DFT results

NbPt<sub>4</sub>SSe<sub>9</sub> (P3m1, No. 156) / TASK / density of electronic states g(E) within roughly 0.4 eV on either side of the Fermi level 0.195 states/eV per atom
As<sub>3</sub>Lu<sub>3</sub>P<sub>2</sub>SbSc<sub>3</sub> (Cm, No. 8) / r2SCAN / density of electronic states g(E) within roughly 0.4 eV on either side of the Fermi level 0.119 states/eV per atom